Compound; Functional; Remark; ΔEr (each adsorbed species calculated separately) [eV]
the reaction MoF6* + BH2* → MoF5* + BH2F* on Mo(110); optB88-vdW//rev-vdW-DF2; "this method puts whole depositions too far uphill; an adsorbed state has a lower form, perhaps behind a barrier"; -1.52